Compound	Symmetry	Case	Method	Result
Ta$_{6}$Nb$_{2}$CN$_{3}$	P2/m	Mo$_\text{Nb}$, 1 in 4	PBEsol	electronic density of states near the Fermi level (within about 0.4 eV) 0.387 states/eV per atom
BaAg$_{2}$VS$_{4}$	I222	v$_\text{Ag}^{0}$, 32-atom cell	r²SCAN	electronic density of states near the Fermi level (within about 0.4 eV) 0.259 states/eV per atom; degree of spin polarisation around E$_{F}$ 92.44 %; net magnetic moment of the simulation cell (spin only) 3.018 Bohr magnetons; largest single-site spin moment (m$_{max}$) 0.983 Bohr magnetons
V$_{3}$InC$_{2}$	P6$_{3}$/mmc	v$_\text{In}^{0}$, 48-atom cell	optPBE-vdW	electronic density of states near the Fermi level (within about 0.4 eV) 0.669 states/eV per atom
Pt2CoNiAl6	Pm	-	PBEsol	electronic density of states near the Fermi level (within about 0.4 eV) 0.349 states/eV per atom; formation energy referenced to the P21/m phases of PtNiAl$_{3}$ and PtCoAl$_{3}$ -4.526 meV per atom
Ge3Sb2Se3Te3	Cm	Cu substituting for Ge (site 2 of 3), 1 in 9	r2SCAN+rVV10+SOC	electronic density of states near the Fermi level (within about 0.4 eV) 0.214 states/eV per atom
CaCu$_{6}$Sb$_{4}$	P3	V$_\text{Cu}^{0}$ (7-fold site), 33-atom cell	r²SCAN	electronic density of states near the Fermi level (within about 0.4 eV) 0.355 states/eV per atom
Cu$_{2}$GeSTe$_{2}$	Cm	-	LDA	electronic density of states near the Fermi level (within about 0.4 eV) 0.330 states/eV per atom
Mg$_{2}$VO$_{4}$	Fd$\bar{3}$m	Au$_\text{Mg}$, 1 in 8	HSEsol	electronic density of states near the Fermi level (within about 0.4 eV) 0.003 states/eV per atom; net magnetic moment of the simulation cell (spin only) 3 Bohr magnetons; largest single-site spin moment (m$_{max}$) 0.744 Bohr magnetons
MgZrPdZn	F-43m	-	HISS	electronic density of states near the Fermi level (within about 0.4 eV) 0.396 states/eV per atom
Y4PSe2S	P2/m	Sb substituting for P, 1 in 4	PBEsol	electronic density of states near the Fermi level (within about 0.4 eV) 0.386 states/eV per atom
RuPtZnAl	F-43m	neutral Al vacancy, 32-atom cell	PBEsol	electronic density of states near the Fermi level (within about 0.4 eV) 0.515 states/eV per atom
NbRh	P4/mmm	W$_\text{Nb}$, 25% W	r²SCAN	electronic density of states near the Fermi level (within about 0.4 eV) 0.760 states/eV per atom
Te	Pm$\bar{3}$m	I$_\text{Te}$, 1 in 64	PBEsol	electronic density of states near the Fermi level (within about 0.4 eV) 0.577 states/eV per atom
CrCo$_{2}$Zn$_{2}$	I4/mmm	V$_\text{Cr}^{0}$, 25-atom cell	BEEF-vdW	electronic density of states near the Fermi level (within about 0.4 eV) 0.853 states/eV per atom
Ti$_{2}$WIn	P4/mmm	W$_\text{Ti}^{0}$, 32-atom cell	PBEsol	electronic density of states near the Fermi level (within about 0.4 eV) 0.626 states/eV per atom
NbPtGe	Pnma	-	PBEsol	electronic density of states near the Fermi level (within about 0.4 eV) 0.646 states/eV per atom
1T-TaS2	P-3m1	Na substituting for Ta, 25% Na	r²SCAN	electronic density of states near the Fermi level (within about 0.4 eV) 0.193 states/eV per atom
RhAu$_{2}$Bi$_{4}$	C2/m	V$_\text{Bi}^{0}$ (site 1 of 3), 28-atom cell	BLYP	electronic density of states near the Fermi level (within about 0.4 eV) 0.536 states/eV per atom
Ba$_{3}$Pb$_{5}$	Cmcm	Ga$_\text{Pb}$ (11-fold site), 1 in 20	HSE06	electronic density of states near the Fermi level (within about 0.4 eV) 0.423 states/eV per atom
Sr$_{3}$RhN$_{3}$	P6$_{3}$/m	Sr$_\text{i}^{0}$, 28-atom cell	HSEsol	electronic density of states near the Fermi level (within about 0.4 eV) 0.244 states/eV per atom
Ba$_{4}$AuGa	P4/mmm	-	PBEsol	electronic density of states near the Fermi level (within about 0.4 eV) 0.964 states/eV per atom
NbMoS$_{3}$Se	P1	Sb$_\text{Se}$, 1 in 6	rVV10	electronic density of states near the Fermi level (within about 0.4 eV) 0.490 states/eV per atom
Nb$_{5}$Si$_{3}$	Fmmm	As$_\text{Si}$ (9-fold site), 1 in 12	PBEsol	electronic density of states near the Fermi level (within about 0.4 eV) 0.459 states/eV per atom
Ge$_{3}$SiC$_{2}$	P1	-	r²SCAN	electronic density of states near the Fermi level (within about 0.4 eV) 0.066 states/eV per atom